Calculated properties

When a surface Mo atom (bonded to H and 10 Mo; level with the adsorbate-free surface's top heavy atom; one of 2 alike) beside the adsorbed product of the step Et* → CH2=CH2* + H* (earlier: Et is adsorbed alone) on adsorbate-free Mo (110) facet (surface coverage 0.89 nm⁻²) is calculated with r²SCAN+rVV10 (remark: the product may have lower forms), the bond length Mo-H is 1.93 Å, the shortest bond length Mo-Mo is 2.65 Å and the longest bond length Mo-Mo is 3.15 Å. We ran B2GP-PLYP-D3(BJ)//ωB97X-D3(BJ) on the gas-phase ion-pair formation e⁻ + AlHEt2 → AlEt2⁺ + H⁻ + e⁻ (remark: not checked against measurements) and found that its thermochemical threshold energy at 0 K is 8.99 eV. We ran LC-ωPBE-D3(BJ)/SMD//B3LYP-D4 on Si-O bond breaking by HF(aq) plus H₃O⁺(aq) in SiO₂ modeled as a Si(OH)₂F-OSi(OH)₃ cluster (reactants plus 3 explicit H2O, preformed etchant complex conc. 1 M, associative mechanism) (remark: this method missed its lab check) and found that its Gibbs energy of the reactant complex relative to the separated reactants (25 °C) is 28.5 kJ/mol, its Gibbs energy of the first transition state relative to the separated reactants (Si-F forms and H transfer, 25 °C) is 43.2 kJ/mol, its Gibbs energy of the first intermediate relative to the separated reactants (adduct, 25 °C) is 32.5 kJ/mol, its Gibbs energy of the second transition state relative to the separated reactants (H transfer, 25 °C) is 35.2 kJ/mol, its Gibbs energy of the second intermediate relative to the separated reactants (adduct, 25 °C) is 33.8 kJ/mol and its Gibbs energy of the third transition state relative to the separated reactants (Si-O breaks, 25 °C) is 44.5 kJ/mol. When an O atom (bonded to 3 Ga; 2.98 Å from the defect) at interstitial H (charge -1; as a hydroxyl; nearest metals Ga at 2.4 Å, Ga at 2.5 Å, Zn at 2.8 Å, Ga at 2.9 Å and Ga at 3.1 Å) in glassy InGaZnO₄ is calculated with r2SCAN (remark: such values missed their lab check; a learned potential made the glass; metals trap two of the electrons, and in HSE06 such forms are almost never as stable as charge +1), the quadrupole coupling C_Q of ¹⁷O is 4.74 MHz and the field-gradient asymmetry η is 0.56. We ran r²SCAN+rVV10 on the initially bare monoclinic ZrO₂ (1̄11) surface at a HCl coverage of 3.0 nm⁻² (1.33 nm² supercell) and found that its mean Bader charge (added H bonded to 1 O) is 0.61 e and its mean H-O bond length (added H bonded to 1 O) is 0.971 Å. We ran HSE06 on r²SCAN geometries on a Ga atom (neighbours O at 1.88, 1.89, 1.90, 2.01 and 2.09 Å; nearest metal Ga at 2.80 Å; 4.26 Å from the defect) at an O vacancy (charge +1; the missing O was bonded to 2 Ga; nearest metals Ga at 1.8 Å, Ga at 1.9 Å, Ga at 2.6 Å, Ga at 3.6 Å and Ga at 3.6 Å) in amorphous Ga2O3 (remark: a learned potential made the glass; the structure isn't a minimum in HSE06; this form is never the stable one in HSE06) and found that its net s spin on the atom (in its PAW sphere) is 0.001 electrons, its net p spin on the atom (in its PAW sphere) is 0.002 electrons and its net d spin on the atom (in its PAW sphere) is 0.000 electrons. When hydrolytic Si–N scission mediated by aqueous HF in a Si(NH₂)₂F-NHSiH₃ cluster representing silicon nitride (3 additional explicit water molecules, 1 M etchant, associative mechanism) is calculated with ωB97M-V/SMD//B3LYP-D4 (remark: this method missed its lab check; ωB97M-V's Si-N barriers are far below those from measured etch rates), the Gibbs energy barrier at 25 °C (largest rise from the reactants or any minimum reached first) is 28.9 kJ/mol, the log10 of the Eyring rate per bond in s⁻¹ (25 °C, 1 mol/L of etchant) is 7.7 and the log10 of the second-order Eyring rate constant per bond in L mol⁻¹ s⁻¹ (25 °C, dilute limit) is 7.7. We ran ωB97M-V/SMD//B3LYP-D4 on the aq. reaction producing SiH₃(CH₃) + Si(OH)₃(CH₂SiH₃) from H₂O + Si(OH)₂(CH₂SiH₃)₂ (in pure water, 1 M undissociated molecules, continuum solvation only) (remark: checked against only a few measurements) and found that its Gibbs energy of reaction at 25 °C is -98.0 kJ/mol and its electronic energy of reaction is -82.6 kJ/mol. We ran r²SCAN+rVV10 on Ni substituting for Si at the coincidence interface of Pnma NiSi(010) with two sheets of graphene (substituting for Si 3.4 Å from the interface plane, one antisite atom per 1.13 nm², matched at 4:21 surface cells, rotated by 12.6°, graphene strained by 2.4% and 1%) (remark: not checked against measurements; an idealized interface, with no sites tried inside the graphene) and found that its segregation energy from a substitutional site in bulk NiSi (negative if bound) is -0.74 eV. We ran rev-vdW-DF2 on PH₃(ads) on IrAl(110) with Al/Ir termination and found that its zero-point energy change on adsorption is 0.11 eV, its net Bader charge on the adsorbate is 0.24 e, its work function change on adsorption (one adsorbate per 1.02 nm²) is -0.65 eV and its highest harmonic wavenumber of the adsorbate is 2338 cm-1. When the gas-phase dissociative electron attachment e⁻ + WF(NH2) → WF⁻ + NH2 is calculated with CCSD(T)//ωB97X-D3(BJ) (remark: not checked against measurements; a ground state's spin is unsure), the thermochemical threshold energy at 0 K is 3.10 eV. When a Si dangling bond (backed by two O and one Ge) near the interface of SiO2 on Ge(001) (1.1 Å into the amorphous SiO2 from interface 2, total charge +1, reaction: Si-H + H on an anion → bare Si + H2) is calculated with r2SCAN (remark: one path at one site in one model; the bonds that change differ from those named; the reactants have a lower arrangement; the same calculation in HSE06 missed its lab check), the forward barrier is 0.51 eV and the reaction energy (final less initial state) is -0.73 eV. We ran RPBE//r²SCAN+rVV10 on initially bare Pt(111), after adsorbing 5.0 I per nm² (0.80 nm² cell) (remark: r2SCAN+rVV10 missed its lab check on level shifts; r2SCAN+rVV10's magnetism here may be an artefact) and found that its work function is 4.20 eV and its change in work function from the unmodified surface is -1.30 eV. When the band of the umbrella of SiH3 bonded to Ge (one mode per cell) at the reacting site after the step SiH4(g) → SiH3* + H* (at two bonded surface atoms (bare Ge and bare Ge)) on otherwise hydrogen-terminated Si(110) surface (1.3 nm² surface cell) is calculated with r²SCAN+rVV10 (remark: the product may have lower forms), the harmonic wavenumber is 862 cm-1 and the harmonic wavenumber with D in place of H is 637 cm-1. When an In atom (with a share of the trapped electrons; neighbours O at 2.09, 2.17, 2.25 and 2.40 Å; nearest metal Zn at 2.67 Å; 3.27 Å from the defect) at interstitial H (charge -1; as a hydroxyl; nearest metals Ga at 2.4 Å, Zn at 2.6 Å, In at 2.9 Å, Zn at 3.0 Å and Zn at 3.0 Å) in In-Ga-Zn oxide (amorphous, 1:3:2 metal atomic ratio) is calculated with r²SCAN ΔSCF (remark: not checked against measurements; a learned potential made the glass; metals trap two of the electrons, and in HSE06 such forms are almost never as stable as charge +1; includes a lasting rearrangement of the glass; without the cell's charged background, about 0.2 eV higher per unit of positive charge), the core-level In 3d binding-energy shift (relative to its element's mean in the defect-free film) is -0.60 eV. When interstitial Fe in β-Si3N4 (P63/m) (net spin 2 μB at charge -2 and 1 μB at charge -3) is calculated with DD-r²SCAN (remark: the same atoms are lower as another defect; may be a broken-symmetry spin state), the transition level above valence band (-2/-3) is 6.38 eV and the transition level below conduction band (-2/-3) is 0.57 eV.